Relaxed structures from a DFT study of these cases:
- an O vacancy with added 2 H near the interface of SiO2 on relaxed Si0.5Ge0.5(001)
- an O vacancy near the interface of SiO2 on relaxed Si0.5Ge0.5(001)

They can include metastable forms and reference structures, such as a clean host or a free molecule. Learned potentials proposed many of the starting structures, and made any amorphous part.

A periodic cell (Ge47H6O71Si89, charge +2), relaxed in r2SCAN:
213
Lattice="11.1006 0 0 0 11.1006 0 0.0499 0.6202 30.3851" pbc="T T T"
O 10.435 5.532 0.089
O 10.975 0.372 0.337
O 5.371 9.191 0.412
Ge 6.65 1.164 0.532
Ge 1.686 7.33 0.496
O 3.531 10.972 0.453
Si 4.701 4.795 0.717
Si 0.972 1.484 0.838
Si 6.62 6.313 0.753
Si 9.944 10.292 0.833
Si 9.526 4.455 0.902
Si 5.855 8.314 1.719
Si 2.722 0.327 1.843
Ge 5.634 2.936 1.922
Si 2.855 5.746 1.892
Ge 0.114 8.575 1.944
Si 8.24 0.171 2.062
Ge 10.973 3.05 2.125
Si 8.207 5.656 2.326
Ge 4.242 7.188 3.241
Ge 4.141 1.593 3.304
Si 1.464 4.386 3.321
Si 6.988 9.744 3.311
Si 1.546 9.899 3.316
Ge 9.743 7.178 3.362
Ge 9.603 1.578 3.475
Si 6.948 4.17 3.552
Ge 0.049 0.127 4.706
Si 2.798 2.993 4.719
Ge 0.045 5.72 4.731
Ge 5.523 5.677 4.744
Si 2.871 8.533 4.712
Ge 5.545 11.181 4.655
Si 8.381 8.524 4.776
Si 8.332 2.924 4.938
Ge 1.447 1.561 6.106
Ge 1.477 7.124 6.105
Ge 7.01 7.071 6.117
Si 4.176 9.878 6.129
Si 9.742 9.882 6.141
Ge 6.945 1.454 6.165
Si 4.129 4.333 6.151
Si 9.748 4.347 6.166
Ge 5.56 2.943 7.514
Ge 0.053 2.967 7.524
Si 2.78 5.692 7.524
Si 8.363 5.68 7.535
Ge 0.057 8.52 7.52
Ge 5.601 8.516 7.497
Si 2.805 11.235 7.504
Si 8.362 11.203 7.534
Ge 4.152 1.539 8.918
Ge 9.727 1.537 8.896
Si 1.445 4.324 8.918
Si 7.001 4.295 8.903
Ge 4.171 7.101 8.884
Ge 9.728 7.096 8.912
Si 1.463 9.876 8.918
Si 7.003 9.856 8.911
Si 8.374 2.938 10.286
Si 2.808 2.969 10.292
Ge 0.028 5.661 10.307
Ge 5.572 5.668 10.268
Si 2.827 8.502 10.297
Si 8.345 8.5 10.283
Ge 0.046 11.236 10.305
Ge 5.597 11.227 10.297
Si 9.704 9.856 11.643
Ge 7.024 1.544 11.702
Ge 1.47 1.573 11.702
Si 4.161 4.323 11.675
Si 9.715 4.288 11.687
Ge 1.482 7.053 11.687
Ge 6.98 7.081 11.666
Si 4.193 9.862 11.683
Si 8.328 5.649 13.028
Ge 11.105 8.472 12.982
Ge 0.052 2.985 13.111
Ge 5.601 3.013 13.053
Si 2.823 5.628 13.127
Ge 5.564 8.472 13.088
Si 8.383 11.198 13.073
Si 2.862 11.251 13.05
Si 1.42 9.859 14.279
Ge 9.741 6.987 14.38
Si 7.035 9.791 14.433
Ge 9.732 1.543 14.455
Ge 4.268 1.577 14.462
Si 6.95 4.398 14.487
Ge 4.146 7.067 14.534
Si 1.466 4.296 14.574
Si 2.653 8.496 15.748
Si 8.309 2.976 15.755
Si 8.415 8.403 15.773
Ge 0.1 11.201 15.769
Ge 5.713 11.186 15.821
Ge 0.068 5.737 15.941
Si 2.804 2.861 15.95
Ge 5.615 5.777 16.037
Si 10.205 9.392 16.929
Ge 3.742 10.237 16.902
Si 1.998 0.827 17.01
Si 7.141 1.508 17.125
Si 0.836 7.751 17.073
Ge 9.719 4.209 17.246
Si 4.238 4.233 17.291
Si 7.201 7.121 17.362
H 10.598 3.206 18.009
O 8.374 0.924 18.086
Si 5.484 2.552 18.367
O 6.499 8.257 18.421
H 3.94 9.848 18.366
O 9.811 9.813 18.496
O 3.462 5.031 18.643
O 1.788 0.749 18.679
O 0.999 7.677 18.745
Si 8.595 5.698 18.754
O 4.288 1.55 18.875
Si 8.967 11.004 19.173
O 0.791 5.218 19.445
Si 2.842 1.555 19.598
O 9.69 6.685 19.55
O 2.16 3.011 19.708
Si 2.248 4.587 19.672
Si 6.593 9.129 19.739
O 6.192 3.041 19.778
H 4.782 5.231 19.795
Si 0.216 6.712 19.771
O 7.636 10.314 19.857
O 7.784 5.109 20.119
O 9.878 0.654 20.294
O 5.18 9.545 20.368
O 5.221 5.268 20.706
H 8.034 7.508 20.673
Si 6.621 4.206 20.751
O 7.206 7.966 20.939
O 3.129 1.044 21.091
O 2.704 5.086 21.155
O 3.889 7.429 21.164
O 0.521 7.132 21.299
Si 4.335 8.92 21.607
Si 3.94 5.921 21.689
Si 10.406 11.38 21.786
O 9.822 9.886 22.023
O 3.069 9.751 22.068
O 0.901 11.307 22.055
O 6.732 3.666 22.232
Si 2.496 11.268 22.278
Si 6.856 7.931 22.643
O 5.478 8.733 22.769
O 9.796 1.304 22.856
Si 0.508 6.901 22.898
O 6.787 6.38 22.998
O 4.197 5.726 23.243
O 10.943 5.492 23.286
O 8.08 8.572 23.369
Si 9.588 9.133 23.424
O 1.999 6.999 23.507
O 10.716 8.027 23.616
O 3.021 0.658 23.715
Si 6.459 3.073 23.741
O 5.05 2.312 23.85
O 7.57 1.964 24.078
O 9.611 3.526 24.136
Si 9.184 1.995 24.179
Si 3.158 6.313 24.399
Si 10.034 5.005 24.536
Si 7.111 5.89 24.56
Si 3.99 1.459 24.749
O 6.54 4.387 24.695
O 8.708 5.924 24.695
O 9.561 10.101 24.659
O 2.656 5.08 25.265
O 3.892 7.426 25.283
O 3.074 2.524 25.525
O 6.444 7.001 25.524
O 9.665 1.34 25.573
O 4.715 11.595 25.834
O 10.848 5.05 25.909
Si 10.1 10.918 25.916
O 0.607 10.778 26.007
Si 3.124 3.927 26.306
Si 5.14 7.612 26.32
O 5.228 9.176 26.705
O 4.584 4.246 26.901
Si 4.484 10.576 27.105
O 2.887 10.342 27.224
O 9.441 10.292 27.246
Si 1.422 10.964 27.407
Si 10.598 5.047 27.509
O 2.147 3.899 27.553
O 4.95 6.729 27.648
O 1.385 1.43 27.733
O 9.092 5.56 27.813
O 10.803 3.54 28.101
Si 5.148 5.174 28.106
O 6.695 4.736 28.223
O 0.565 6.084 28.153
Si 1.178 2.895 28.349
O 4.989 11.148 28.54
Si 10.149 9.717 28.595
O 0.615 10.176 28.562
O 10.197 8.12 28.735
Si 7.963 5.405 28.966
Si 0.164 7.064 29.393
O 4.404 4.997 29.524
O 7.429 6.801 29.636
H 7.419 2.292 29.674
O 9.334 10.338 29.831
O 1.592 2.874 29.894
O 8.566 4.441 30.135
Si 5.047 11.27 30.192
H 2.765 8.949 30.354

A periodic cell (Ge47H6O71Si89, charge +2), relaxed in r2SCAN:
213
Lattice="11.1006 0 0 0 11.1006 0 0.0499 0.6202 30.3851" pbc="T T T"
O 10.476 5.524 0.115
O 10.981 0.356 0.343
Ge 1.694 7.316 0.434
O 5.382 9.176 0.391
O 3.547 10.955 0.445
Ge 6.654 1.144 0.496
Si 4.705 4.769 0.681
Si 6.64 6.285 0.713
Si 0.98 1.476 0.803
Si 9.942 10.27 0.787
Si 9.544 4.438 0.871
Si 5.866 8.298 1.687
Si 2.736 0.312 1.821
Ge 5.645 2.919 1.901
Si 2.854 5.736 1.855
Ge 0.122 8.549 1.905
Si 8.241 0.165 2.036
Ge 10.976 3.035 2.118
Si 8.221 5.642 2.308
Ge 4.236 7.179 3.197
Ge 4.147 1.59 3.277
Si 1.469 4.379 3.285
Ge 9.747 7.171 3.326
Si 6.997 9.734 3.276
Si 1.538 9.886 3.272
Ge 9.6 1.567 3.446
Si 6.952 4.161 3.517
Ge 5.551 11.173 4.641
Ge 0.054 0.116 4.691
Si 2.801 2.99 4.702
Ge 0.047 5.714 4.716
Ge 5.52 5.687 4.718
Si 2.87 8.524 4.69
Si 8.378 8.518 4.759
Si 8.325 2.918 4.928
Ge 6.943 1.447 6.146
Ge 1.449 1.557 6.076
Si 4.135 4.331 6.116
Si 9.747 4.342 6.137
Ge 1.479 7.121 6.076
Ge 7.007 7.068 6.087
Si 4.175 9.872 6.096
Si 9.742 9.875 6.112
Ge 5.551 2.946 7.514
Ge 0.053 2.96 7.516
Si 2.789 5.691 7.518
Si 8.358 5.683 7.524
Ge 0.05 8.514 7.517
Ge 5.594 8.509 7.494
Si 2.807 11.234 7.494
Si 8.364 11.195 7.533
Ge 4.147 1.533 8.905
Ge 9.725 1.537 8.88
Si 1.449 4.319 8.895
Si 6.996 4.305 8.88
Ge 4.17 7.097 8.871
Ge 9.72 7.093 8.895
Si 1.46 9.877 8.894
Si 6.997 9.852 8.894
Si 8.37 2.949 10.278
Si 2.802 2.965 10.303
Ge 0.028 5.66 10.302
Ge 5.572 5.673 10.287
Si 2.816 8.501 10.295
Si 8.334 8.497 10.292
Ge 0.048 11.239 10.31
Ge 5.596 11.228 10.303
Si 9.7 9.859 11.633
Ge 1.458 1.574 11.711
Ge 7.016 1.568 11.679
Si 4.158 4.322 11.675
Si 9.718 4.291 11.675
Ge 1.47 7.053 11.671
Ge 6.973 7.091 11.681
Si 4.183 9.856 11.665
Si 8.337 5.65 13.035
Ge 11.089 8.463 12.996
Ge 0.038 2.993 13.139
Ge 5.608 3.018 13.073
Si 2.799 5.63 13.123
Ge 5.539 8.485 13.111
Si 2.861 11.244 13.053
Si 8.381 11.234 13.053
Si 1.414 9.849 14.275
Ge 4.259 1.567 14.449
Ge 9.724 6.99 14.403
Si 7.023 9.859 14.398
Ge 9.707 1.554 14.479
Si 6.969 4.411 14.5
Ge 4.11 7.056 14.526
Si 1.453 4.315 14.595
Si 8.386 8.474 15.716
Si 8.319 3.003 15.821
Si 2.627 8.486 15.759
Ge 0.089 11.195 15.76
Ge 5.711 11.225 15.843
Si 2.827 2.857 15.924
Ge 0.029 5.731 15.998
Ge 5.6 5.783 15.991
Si 10.175 9.398 16.928
Ge 3.743 10.227 16.887
Si 1.999 0.823 16.979
Si 0.798 7.757 17.105
Si 7.144 1.537 17.198
Si 7.101 7.245 17.243
Ge 9.843 4.092 17.332
Si 4.282 4.221 17.262
H 10.911 2.986 17.516
H 8.007 6.28 17.909
O 8.397 0.895 18.062
H 3.955 9.826 18.338
O 3.432 5.086 18.407
O 6.477 8.272 18.369
Si 5.457 2.543 18.459
O 9.783 9.794 18.476
O 1.769 0.721 18.629
O 4.273 1.439 18.741
O 0.932 7.733 18.759
Si 8.91 10.952 19.194
O 1.004 5.256 19.402
Si 2.856 1.523 19.533
O 2.264 3.008 19.512
Si 2.442 4.583 19.595
Si 9.364 4.786 19.612
O 9.87 6.353 19.744
Si 0.359 6.678 19.845
Si 6.589 8.999 19.815
O 7.571 10.282 19.807
O 5.907 3.009 19.943
O 7.831 4.747 20.112
O 9.843 0.627 20.278
O 5.117 9.508 20.299
H 10.133 3.888 20.498
Si 6.533 4.173 20.863
O 7.126 7.941 20.924
O 3.109 1.052 21.037
O 5.484 5.387 20.957
O 2.937 4.937 21.081
O 3.795 7.39 21.12
O 0.74 7.112 21.344
Si 4.112 5.888 21.619
Si 4.296 8.865 21.552
Si 10.385 11.355 21.77
O 3.029 9.741 21.996
O 9.852 9.847 21.979
O 0.884 11.352 22.033
Si 2.487 11.252 22.221
O 6.836 3.497 22.288
Si 6.824 7.933 22.517
O 9.716 1.243 22.843
O 5.386 8.665 22.757
Si 0.528 6.884 22.93
O 6.83 6.421 23.067
O 4.14 5.787 23.228
O 11.015 5.43 23.273
O 7.954 8.696 23.345
Si 9.502 9.087 23.352
O 10.55 7.901 23.527
O 3.025 0.65 23.661
O 1.922 7.091 23.707
Si 6.497 3.041 23.802
O 5.08 2.284 23.912
O 9.675 3.466 24.122
Si 9.199 1.95 24.194
O 7.589 1.946 24.264
Si 3.166 6.341 24.4
Si 10.071 4.956 24.498
Si 7.148 5.893 24.567
O 9.646 10.029 24.617
Si 3.979 1.422 24.72
O 6.55 4.391 24.717
O 8.753 5.862 24.72
O 2.695 5.078 25.274
O 3.935 7.401 25.338
O 3.059 2.478 25.522
O 9.773 1.284 25.558
O 6.518 6.945 25.638
O 4.656 11.526 25.823
O 10.884 4.988 25.891
Si 10.159 10.849 25.862
O 0.663 10.692 26.031
Si 3.134 3.897 26.266
Si 5.188 7.569 26.344
O 5.269 9.133 26.774
O 4.589 4.178 26.915
Si 4.493 10.523 27.094
O 9.469 10.244 27.206
O 2.909 10.266 27.328
Si 1.445 10.902 27.432
O 2.153 3.862 27.529
Si 10.614 4.995 27.469
O 4.96 6.691 27.693
O 1.401 1.368 27.776
O 9.111 5.518 27.806
O 10.812 3.501 28.107
Si 5.143 5.13 28.087
O 0.563 6.043 28.145
Si 1.194 2.859 28.315
O 6.689 4.682 28.262
O 5.016 11.152 28.523
Si 10.144 9.686 28.558
O 0.612 10.13 28.594
O 10.172 8.088 28.751
Si 7.973 5.37 28.933
Si 0.156 7.033 29.355
O 4.397 4.942 29.522
O 7.462 6.775 29.621
H 7.432 2.3 29.66
O 9.324 10.322 29.801
O 1.599 2.869 29.881
O 8.581 4.425 30.13
Si 5.054 11.251 30.15
H 2.783 8.947 30.342

A periodic cell (Ge47H6O71Si89, charge +2), relaxed in r2SCAN:
213
Lattice="11.1006 0 0 0 11.1006 0 0.0499 0.6202 30.3851" pbc="T T T"
O 10.471 5.522 0.1
O 10.971 0.371 0.337
Ge 1.686 7.322 0.411
O 5.371 9.177 0.418
O 3.546 10.968 0.441
Ge 6.656 1.15 0.497
Si 4.699 4.755 0.675
Si 6.63 6.28 0.694
Si 0.975 1.487 0.799
Si 9.938 10.283 0.792
Si 9.538 4.441 0.86
Si 5.873 8.292 1.697
Si 2.736 0.327 1.816
Si 2.854 5.747 1.837
Ge 5.653 2.927 1.905
Ge 0.13 8.562 1.895
Si 8.244 0.182 2.041
Ge 10.975 3.05 2.112
Si 8.221 5.657 2.291
Ge 4.237 7.185 3.191
Ge 4.15 1.603 3.272
Si 1.472 4.397 3.272
Ge 9.75 7.187 3.31
Si 7.005 9.745 3.273
Si 1.544 9.899 3.264
Ge 9.605 1.586 3.446
Si 6.96 4.179 3.512
Ge 5.56 11.192 4.633
Ge 0.067 0.138 4.683
Si 2.811 3.015 4.691
Ge 0.056 5.737 4.702
Ge 5.531 5.707 4.712
Si 2.882 8.544 4.681
Si 8.393 8.541 4.749
Si 8.338 2.944 4.926
Ge 6.953 1.473 6.136
Ge 1.461 1.585 6.065
Si 4.144 4.356 6.107
Si 9.759 4.373 6.129
Ge 1.487 7.146 6.064
Ge 7.019 7.099 6.073
Si 4.186 9.896 6.088
Si 9.755 9.902 6.102
Si 2.825 0.168 7.481
Ge 0.073 2.995 7.504
Ge 5.567 2.979 7.503
Si 2.803 5.722 7.506
Si 8.375 5.726 7.51
Ge 0.068 8.546 7.505
Ge 5.613 8.542 7.484
Si 8.382 11.228 7.521
Ge 4.164 1.571 8.894
Ge 9.743 1.577 8.864
Si 1.465 4.356 8.887
Si 7.01 4.354 8.857
Ge 4.185 7.133 8.855
Ge 9.739 7.132 8.888
Si 1.478 9.914 8.876
Si 7.016 9.888 8.883
Si 8.398 3.014 10.245
Si 2.823 3.007 10.295
Ge 0.053 5.706 10.296
Ge 5.586 5.715 10.273
Si 2.836 8.542 10.275
Si 8.357 8.54 10.284
Ge 0.074 11.282 10.289
Ge 5.621 11.273 10.288
Ge 7.04 1.648 11.633
Si 4.201 9.901 11.64
Si 9.73 9.911 11.617
Ge 1.479 1.615 11.699
Si 9.74 4.341 11.668
Si 4.17 4.374 11.668
Ge 1.5 7.1 11.664
Ge 6.992 7.13 11.664
Ge 5.632 3.071 13.049
Si 8.354 5.697 13.028
Ge 0.021 8.512 12.984
Si 2.887 11.285 13.036
Si 8.425 11.342 12.992
Ge 0.073 3.046 13.127
Si 2.824 5.685 13.133
Ge 5.558 8.533 13.081
Si 1.451 9.893 14.271
Si 7.038 9.984 14.278
Ge 4.283 1.621 14.42
Ge 9.739 7.052 14.385
Ge 9.754 1.615 14.476
Si 6.988 4.446 14.493
Ge 4.151 7.111 14.533
Si 1.47 4.364 14.606
Si 8.424 8.666 15.578
Si 8.341 3.042 15.817
Si 2.648 8.525 15.77
Ge 0.154 11.262 15.757
Ge 5.743 11.273 15.787
Si 2.883 2.914 15.917
Ge 5.651 5.836 16.002
Ge 11.108 5.758 16.007
Si 10.215 9.463 16.891
Ge 3.803 10.267 16.865
Si 2.077 0.875 16.98
Si 7.224 7.382 17.064
Si 0.803 7.775 17.101
Si 7.148 1.564 17.165
Si 4.282 4.304 17.296
H 8.43 6.543 17.324
Ge 9.724 4.217 17.406
H 10.723 3.14 17.87
O 8.36 0.919 18.09
O 3.282 5.132 18.345
H 4.064 9.902 18.318
O 6.696 8.236 18.364
O 9.803 9.844 18.434
Si 5.535 2.645 18.459
O 1.875 0.735 18.627
O 0.929 7.694 18.752
O 4.356 1.592 18.894
H 7.347 5.859 18.917
Si 8.934 10.979 19.195
Si 8.681 5.369 19.315
O 2.2 3.034 19.516
O 0.87 5.229 19.512
Si 2.883 1.588 19.576
Si 2.353 4.614 19.586
O 9.747 6.561 19.664
O 6.339 3.084 19.791
Si 0.257 6.693 19.84
Si 6.704 8.956 19.817
O 7.647 10.261 19.856
O 5.208 9.44 20.245
O 9.888 0.615 20.289
O 8.261 4.588 20.694
O 7.204 7.894 20.948
Si 6.732 4.095 20.984
O 3.002 4.948 21.014
O 5.611 5.269 20.955
O 3.085 1.097 21.081
O 3.943 7.335 21.116
O 0.632 7.144 21.336
Si 4.385 8.836 21.518
Si 4.228 5.815 21.583
Si 10.403 11.323 21.786
O 3.105 9.722 21.911
O 9.84 9.826 22.008
O 0.903 11.266 22.051
Si 2.511 11.204 22.214
O 6.721 3.291 22.356
Si 6.876 7.899 22.541
O 5.463 8.69 22.743
O 9.746 1.226 22.858
Si 0.534 6.877 22.927
O 6.808 6.387 23.094
O 4.199 5.682 23.193
O 10.99 5.439 23.268
O 8.022 8.598 23.397
Si 9.546 9.071 23.398
O 1.981 6.996 23.617
O 10.656 7.945 23.613
O 3.04 0.556 23.674
Si 6.494 2.947 23.907
O 5.079 2.209 24.062
O 9.642 3.463 24.1
Si 9.228 1.931 24.211
Si 3.207 6.248 24.342
O 7.619 1.878 24.355
Si 10.059 4.944 24.491
Si 7.147 5.855 24.592
O 9.634 10.051 24.642
O 6.578 4.341 24.749
O 8.752 5.859 24.731
Si 3.942 1.328 24.776
O 2.738 4.991 25.228
O 3.951 7.328 25.283
O 9.863 1.301 25.568
O 2.992 2.378 25.554
O 6.516 6.892 25.674
O 10.877 4.953 25.882
Si 10.182 10.853 25.886
O 4.607 11.424 25.869
O 0.679 10.642 26.075
Si 3.118 3.819 26.256
Si 5.157 7.494 26.345
O 5.22 9.044 26.821
O 4.572 4.057 26.932
O 9.462 10.274 27.226
Si 4.468 10.444 27.151
O 2.889 10.213 27.432
O 2.116 3.851 27.504
Si 10.598 4.98 27.459
Si 1.435 10.875 27.488
O 4.886 6.592 27.667
O 1.385 1.348 27.807
O 9.092 5.5 27.789
O 10.792 3.493 28.117
Si 5.117 5.044 28.083
O 0.539 6.044 28.126
Si 1.175 2.85 28.317
O 6.677 4.646 28.253
O 5.035 11.109 28.543
Si 10.114 9.688 28.578
O 0.582 10.126 28.648
O 10.142 8.087 28.744
Si 7.955 5.353 28.917
Si 0.138 7.035 29.336
O 4.392 4.873 29.531
O 7.437 6.762 29.595
H 7.428 2.298 29.654
O 9.294 10.318 29.824
O 1.595 2.883 29.879
O 8.57 4.425 30.124
Si 5.058 11.247 30.165
H 2.777 8.948 30.314

A periodic cell (Ge47H6O71Si89, charge +1, net moment 1 μB), relaxed in r2SCAN:
213
Lattice="11.1006 0 0 0 11.1006 0 0.0499 0.6202 30.3851" pbc="T T T"
O 10.578 5.398 0.14
O 11.01 0.405 0.294
O 5.355 9.178 0.43
O 3.531 10.974 0.419
Ge 6.658 1.138 0.51
Ge 1.752 7.31 0.53
Si 4.729 4.778 0.703
Si 9.971 10.313 0.745
Si 0.98 1.529 0.838
Si 6.636 6.305 0.755
Si 9.545 4.407 0.909
Si 5.857 8.293 1.721
Si 2.728 0.331 1.81
Ge 5.654 2.912 1.901
Si 2.888 5.705 1.904
Ge 0.125 8.577 1.894
Si 8.26 0.136 2.023
Ge 10.947 3.005 2.182
Si 8.229 5.64 2.313
Ge 4.263 7.149 3.249
Ge 4.158 1.568 3.282
Si 1.472 4.352 3.321
Ge 9.768 7.166 3.332
Si 7.01 9.716 3.291
Si 1.551 9.887 3.284
Ge 9.593 1.513 3.492
Si 6.971 4.14 3.531
Ge 5.558 11.149 4.633
Si 2.808 2.952 4.706
Ge 5.543 5.633 4.736
Ge 0.055 5.698 4.716
Si 2.87 8.505 4.686
Ge 0.056 11.179 4.705
Si 8.395 8.487 4.757
Si 8.329 2.882 4.931
Ge 1.459 1.517 6.092
Si 4.14 4.287 6.136
Si 9.756 4.307 6.143
Ge 7.028 7.025 6.099
Ge 1.486 7.093 6.091
Si 4.185 9.838 6.103
Si 9.75 9.834 6.135
Ge 6.944 1.415 6.159
Ge 0.059 2.923 7.501
Ge 5.557 2.895 7.508
Si 2.787 5.645 7.501
Si 8.371 5.629 7.521
Ge 0.058 8.469 7.516
Ge 5.605 8.463 7.468
Si 2.812 11.186 7.488
Si 8.364 11.155 7.52
Ge 4.156 1.481 8.908
Ge 9.736 1.487 8.874
Si 7.005 4.243 8.888
Si 1.451 4.275 8.895
Ge 4.18 7.046 8.861
Ge 9.732 7.038 8.903
Si 1.468 9.826 8.905
Si 7.006 9.793 8.885
Si 2.801 2.91 10.271
Si 8.377 2.878 10.263
Ge 0.034 5.6 10.291
Ge 5.575 5.615 10.254
Si 2.829 8.437 10.272
Si 8.345 8.441 10.268
Ge 5.596 11.149 10.272
Ge 0.045 11.181 10.291
Si 4.16 4.258 11.646
Si 9.709 9.791 11.631
Ge 7.042 1.449 11.659
Ge 1.468 1.513 11.69
Si 9.719 4.225 11.663
Ge 1.481 6.997 11.67
Ge 6.982 7.026 11.657
Si 4.189 9.786 11.662
Ge 5.601 2.902 12.973
Si 8.343 5.592 13.002
Ge 11.105 8.41 12.979
Si 2.849 11.165 13.025
Ge 0.035 2.912 13.097
Si 2.815 5.565 13.1
Ge 5.562 8.416 13.085
Si 8.387 11.119 13.07
Si 1.407 9.798 14.299
Ge 4.277 1.471 14.395
Si 6.961 4.269 14.378
Ge 9.73 6.94 14.386
Si 7.035 9.726 14.45
Ge 9.747 1.45 14.463
Si 1.447 4.233 14.541
Ge 4.141 6.994 14.509
Si 8.301 2.893 15.712
Si 2.643 8.423 15.749
Si 2.809 2.751 15.83
Si 8.388 8.322 15.809
Ge 0.091 11.114 15.838
Ge 5.717 11.145 15.824
Ge 5.602 5.58 15.886
Ge 0.063 5.683 15.938
Ge 3.719 10.198 16.875
Si 2.013 0.817 17.038
Si 10.136 9.334 17.035
Si 7.136 1.483 17.142
Si 0.827 7.703 17.102
Si 4.173 4.135 17.153
Ge 9.731 4.084 17.212
Si 7.161 6.859 17.188
H 10.625 3.063 17.932
O 8.381 0.932 18.1
O 3.211 5.021 18.205
H 5.523 9.091 18.271
Si 5.508 2.619 18.353
H 3.925 9.791 18.353
Si 8.642 5.7 18.601
O 6.438 9.086 18.591
O 9.685 9.804 18.567
O 1.922 0.834 18.704
O 1.085 7.571 18.751
O 4.467 1.578 19.082
O 0.747 5.068 19.329
O 9.753 6.652 19.342
Si 8.978 11.087 19.267
O 6.36 3.41 19.522
Si 2.299 4.633 19.489
Si 2.963 1.592 19.689
Si 0.244 6.57 19.704
O 2.385 3.079 19.787
Si 6.596 9.537 20.138
O 7.717 10.679 20.211
O 10.04 0.715 20.271
O 7.89 5.262 20.294
O 5.159 10.021 20.728
Si 6.486 4.381 20.763
O 2.785 5.382 20.826
O 5.362 5.497 20.856
H 8.054 6.038 20.864
O 3.965 7.693 21.027
O 7.087 8.28 21.07
O 3.089 1.028 21.178
O 0.493 6.867 21.259
Si 4.018 6.149 21.474
Si 4.303 9.093 21.759
Si 10.375 11.404 21.811
O 9.918 9.858 21.975
O 6.68 3.564 22.113
O 2.921 9.762 22.21
O 0.832 11.477 22.219
Si 2.42 11.3 22.38
Si 6.823 8.178 22.681
O 9.538 1.234 22.827
Si 0.288 6.652 22.845
O 6.975 6.599 23.005
O 5.339 8.767 22.99
O 3.98 5.987 23.073
O 10.13 7.571 23.23
O 10.852 5.179 23.252
Si 9.541 9.049 23.316
O 7.931 9.011 23.493
Si 6.32 3.152 23.656
O 1.644 6.982 23.674
O 2.957 0.663 23.818
O 4.977 2.287 23.792
Si 9.061 1.86 24.236
O 7.502 2.218 24.171
Si 3.007 6.37 24.326
O 9.894 3.189 24.538
O 6.191 4.539 24.477
Si 7.045 5.913 24.494
Si 10.026 4.78 24.596
O 10.211 9.703 24.593
O 8.586 5.517 24.725
Si 3.978 1.462 24.776
O 2.705 5.044 25.178
O 3.78 7.425 25.275
O 9.238 0.847 25.469
O 6.408 7.005 25.509
O 3.091 2.511 25.602
O 4.757 11.612 25.84
O 10.871 5.184 25.9
Si 10.143 10.679 25.851
O 0.576 11.097 26.11
Si 3.155 3.96 26.285
Si 5.069 7.605 26.259
O 5.177 9.165 26.666
O 4.618 4.253 26.891
O 9.522 9.926 27.137
Si 4.48 10.576 27.078
O 2.875 10.4 27.202
Si 10.642 5.104 27.494
Si 1.438 11.061 27.474
O 2.191 3.968 27.555
O 4.914 6.744 27.618
O 9.142 5.612 27.838
O 1.525 1.472 27.98
O 10.85 3.58 28.053
Si 5.166 5.203 28.077
O 6.723 4.788 28.196
O 0.618 6.119 28.162
Si 1.234 2.991 28.394
O 0.638 10.143 28.54
O 5.003 11.107 28.531
Si 10.19 9.63 28.58
Si 7.99 5.433 28.956
O 10.225 8.076 28.954
O 4.441 5.005 29.508
Si 0.242 7.009 29.469
O 7.457 6.819 29.647
H 7.428 2.28 29.659
O 9.359 10.412 29.721
O 1.558 3.067 29.967
O 8.58 4.448 30.12
Si 5.05 11.247 30.172
H 2.827 8.922 30.374
